DFT results

With r2SCAN, we obtain for Sr3La2Al2O7(O2)2 [I4/mmm] a magnetization M of 0.00 Bohr magnetons per atom.

With r2SCAN+rVV10, we obtain for the (31-1) face of (NS2)(AsF6) [C2/m] a surface formation energy of 0.20 J m⁻².